Q: What does r2SCAN+rVV10 shifted to the HSE06 gap give for C7H9Cl4Hg2NO in P-1?
A: The refractive index at long wavelengths is 1.82, the electronic permittivity is 3.33, the refractive index at 589 nm is 1.87, the birefringence at long wavelengths is 0.189, the birefringence at 589 nm is 0.205 and the Abbe number is 26.

Q: What does r2SCAN+rVV10 shifted to the HSE06 gap give for Sb3AsS6 in Cmc21?
A: The refractive index at long wavelengths is 2.93, the electronic permittivity is 8.56, the refractive index at 589 nm is 3.45, the birefringence at long wavelengths is 0.128, the birefringence at 589 nm is 0.301 and the onset of direct absorption at 1 per μm is 2.26 eV.

Q: What does r2SCAN shifted to the HSE06 gap give for BaY2Si2O7F2 in P-1?
A: The refractive index at long wavelengths is 1.70, the electronic permittivity is 2.90, the refractive index at 589 nm is 1.72, the birefringence at long wavelengths is 0.017, the birefringence at 589 nm is 0.018 and the Abbe number is 67.

Q: What does r2SCAN shifted to the HSE06 gap give for Bi2MgSnO6 in P21/c?
A: The refractive index at long wavelengths is 2.31, the electronic permittivity is 5.34, the refractive index at 589 nm is 2.40, the birefringence at long wavelengths is 0.049, the birefringence at 589 nm is 0.054 and the Abbe number is 20.

Task: estimate the r2SCAN+rVV10 shifted to the HSE06 gap result for C14H15BrO in P2_1.
Answer: refractive index at long wavelengths 1.74, electronic permittivity 3.04, refractive index at 589 nm 1.78, birefringence at long wavelengths 0.289, birefringence at 589 nm 0.331 and Abbe number 27

Q: What does r2SCAN+rVV10 shifted to the HSE06 gap give for F in Cmce?
A: The refractive index at long wavelengths is 1.39, the electronic permittivity is 1.94, the refractive index at 589 nm is 1.40, the birefringence at long wavelengths is 0.348, the birefringence at 589 nm is 0.362 and the Abbe number is 62.

Task: estimate the r2SCAN+U shifted to the HSE06 gap result for CeNiPuO6 (cerium nickel plutonium oxide) in P-31c.
Answer: refractive index at long wavelengths 2.39, electronic permittivity 5.72, refractive index at 589 nm 2.60, birefringence at long wavelengths 0.087, birefringence at 589 nm 0.122 and onset of direct absorption at 1 per μm 2.40 eV

Q: What does r2SCAN shifted to the HSE06 gap give for Fr3KF4 (francium potassium fluoride) in Cmmm?
A: The refractive index at long wavelengths is 1.56, the electronic permittivity is 2.43, the refractive index at 589 nm is 1.57, the birefringence at long wavelengths is 0.003, the birefringence at 589 nm is 0.003 and the Abbe number is 70.

Q: What does r2SCAN shifted to the HSE06 gap give for BaZnOS in Pca2_1?
A: The refractive index at long wavelengths is 2.09, the electronic permittivity is 4.38, the refractive index at 589 nm is 2.17, the birefringence at long wavelengths is 0.050, the birefringence at 589 nm is 0.066 and the Abbe number is 17.

Task: estimate the r2SCAN shifted to the HSE06 gap result for Cs2AgAl3F12 (cesium silver aluminum fluoride) in R-3m.
Answer: refractive index at long wavelengths 1.46, electronic permittivity 2.12, refractive index at 589 nm 1.46, birefringence at long wavelengths 0.002, birefringence at 589 nm 0.002 and Abbe number 100

Q: What does r2SCAN shifted to the HSE06 gap give for OsSbTe in P2_1/c?
A: The refractive index at long wavelengths is 3.94, the electronic permittivity is 15.5, the refractive index at 589 nm is 4.73, the birefringence at long wavelengths is 0.212, the birefringence at 589 nm is 0.393 and the onset of direct absorption at 1 per μm is 1.77 eV.

Task: estimate the r2SCAN+U+rVV10 shifted to the HSE06 gap result for KNiCoCl6 (potassium nickel cobalt chloride) in P312.
Answer: refractive index at long wavelengths 1.87, electronic permittivity 3.50, refractive index at 589 nm 1.95, birefringence at long wavelengths 0.065, birefringence at 589 nm 0.088 and Abbe number 14